Crystal & Symmetry & Method & Result \\
\hline
orthorhombic PbCa3F2 & Cmcm & DFT-HSE06 & calculated band gap 1.26 eV \\
tetragonal Tl5Te2Br & I4/mcm & r2SCAN+rVV10 & mean Bader basin volume (Tl) 30.1 Å³; mean Bader basin volume (Te) 38.3 Å³; mean Bader basin volume (Br) 35.3 Å³ \\
monoclinic MnY2Si2 & C2/m & DFT-r2SCAN & elastic constant (C44) 79.7 GPa; elastic constant (C55) 65.1 GPa; elastic constant (C66) 84.2 GPa; elastic constant (C15) -9.7 GPa; elastic constant (C25) -1.2 GPa; elastic constant (C35) 0.9 GPa \\
TaNi4Ga & C2/m & DFT-r2SCAN & absorption of a small sphere in water (400 to 700 nm) 11 μm²/μm³; absorption of a small sphere in water (700 to 1350 nm) 5.5 μm²/μm³ \\
KBe2PuCl8 & R-3 & DFT-HSE06 & calculated least direct gap 3.61 eV \\
Ca2RhO3 & Immm & DFT-r2SCAN & states at the Fermi level per eV per atom of its element (Ca 3d) 0.019; states at the Fermi level per eV per atom of its element (Rh 4d) 0.69; states at the Fermi level per eV per atom of its element (O 2p) 0.074 \\
tetragonal CuRh9Ta2 & P4/mmm & DFT-r2SCAN & resistivity times mean free path along worst axis 13.4 ×10⁻¹⁶ Ω m² \\
tetragonal AgRuP & P4/nmm & DFT-r2SCAN & interband ε2 (3 eV) 12; interband ε2 (5 eV) 11 \\